Calculated properties

| formula | functional | CBO (second layer − the first layer) [eV] | theoretical bandgap of the first layer [eV] | theoretical bandgap of the second layer [eV] |
|---|---|---|---|---|
| β-Ga2O3/β-AlGaO3 on β-Al1.25In0.25Ga0.5O3(001) | a dielectric-dependent hybrid + spin-orbit coupling | 0.942 | 5.149 | 6.187 |